- Si dangling bond back-bonded to three O atoms near the SiO2/Si(110) interface, 4.3 Å into the amorphous SiO2 from interface 2, total charge 0, reaction: Si-H + HCl → Si-Cl + H2: r2SCAN+rVV10 (remark: one path at one site in one model; the reactants have a lower arrangement; not checked against measurements) initial-state energy relative to the isolated neutral passivated site and gas-phase HCl 0.68 eV